DFT-PBE predicts that NiAl3 (nickel trialuminide) (R-3m, no. 166) (+1.5% biaxial strain in the (0001) plane) (remark: doubtful) has a mean magnitude of the group velocity on the Fermi surface of 6.193 10⁵ m/s.
TPSS gives B2 VMn a mean magnitude of the group velocity on the Fermi surface of 5.533 10⁵ m/s.